Simulation summary

At the r²SCAN on r²SCAN+rVV10 geometries level, a surface C atom (bonded to 3 H and Si; 0.7 Å below the surface's top heavy atom; one of 6 alike) of a-SiO₂ with CH₃ bonded to surface Si at 4.1 groups/nm² (remark: one small patch, and a learned potential made the glass) shows a Q_Bader of C (ground state) of -0.74 e, a final-state Bader charge of C, including the core-hole charge of -1.43 e and a spread of the C 1s initial-state shifts across like atoms (highest minus lowest) of 0.34 eV.